a regular Si-Si bond with added 2 F near the interface of SiO2 on Si(001) (model 3), 1.6 Å into the Si from interface 1
functional: r2SCAN
remark: one site in one model; not checked against measurements
binding energy (positive if bound) relative to 2 separate atoms of interstitial F 8.1 Å into the Si (Fermi level at the VBM of Si): 3.11 eV
binding energy (positive if bound) relative to 2 separate atoms of interstitial F 8.1 Å into the Si (Fermi level at mid-gap of Si): 3.87 eV
binding energy (positive if bound) relative to 2 separate atoms of interstitial F 8.1 Å into the Si (Fermi level at the CBM of Si): 4.23 eV

baddeleyite-type hafnium(IV) oxide, substitutional H on the O site (H(O)), 3-fold O site, q = -1, relaxed with H off-center
functional: PBEsol
distance r(H–O) to the 4th nearest O (counting atoms neighbouring H or its site before relaxation): 2.60 angstrom

low-density amorphous InGaZnO4 (5.53 g/cm³), Zn atom (bonded to 4 O at 1.84 to 2.19 Å), sample 8, generated by quenching, no defect introduced
functional: HSE06 on r2SCAN geometries
remark: such values missed their lab check; a learned potential made the glass
C_Q(⁶⁷Zn): -41.9 MHz

gas-phase dissociation GeHMe3⁺ → GeMe3⁺ + H
functional: ωB97M-V//ωB97X-D3(BJ)
remark: not checked against measurements
reaction energy for dissociation at 0 K: 0.58 eV

alpha-quartz SiO2 [P3221], Ge on Si's site next to a vacancy of O, charge +2, atom: O with 1 Si at 1.68 Å and 1 Ge at 1.69 Å, 1.7 Å from the defect
functional: HSE06 ΔSCF on r2SCAN geometries
remark: such values missed their lab check; an unsure alignment
O 1s BE shift vs. pristine crystal: 2.52 eV

the sublimation 1/2 Ga2(C7H10F6NO2)2(Me)4(s) → GaC9F6H16NO2(g) (C7H10F6NO2 has SMILES COCCNCC([O-])(C(F)(F)F)C(F)(F)F), molecular crystal, space group P21/c, 2 formula units per primitive cell, hypothetical packing copied from the In analogue
functional: PBE0-D4//rev-vdW-DF2
remark: the same calculation in rev-vdW-DF2 missed its lab check on differences between like compounds; the molecule's bonds changed as the crystal relaxed, so its structure may be wrong; the molecule's bonding changes as it leaves the crystal
sublimation energy excluding zero-point and thermal contributions: 98.5 kJ mol⁻¹
ΔH_subl at 298 K (est., static energy less 2RT): 93.6 kJ mol⁻¹

amorphous In-Ga-Zn oxide (In:Ga:Zn = 3:1:1), O atom (bonded to 3 In and 1 Zn; 2.78 Å from the defect) at interstitial H (charge -1; as H on metal; nearest metals In at 1.9 Å, In at 2.0 Å, In at 2.7 Å, Zn at 2.9 Å and In at 3.2 Å)
functional: r2SCAN
remark: such values missed their lab check; a learned potential made the glass; usually not the lowest form at this charge; includes a lasting rearrangement of the glass
¹⁷O NMR quadrupolar coupling parameter C_Q: -0.95 MHz
electric field gradient asymmetry parameter: 0.37

bare Ru(0001), ordered monolayer of the phosphonic acid C11H25O3P (R-PO(OH)2 → RPO3H* + ½ H2, R = undecyl), 3.17 molecules per nm², 1 per cell
functional: optB88-vdW on rev-vdW-DF2 geometries
remark: this kind of calculation missed its lab check; such changes were mostly too negative; noisy by about 0.05 eV
WF shift vs. uncoated substrate: -2.22 eV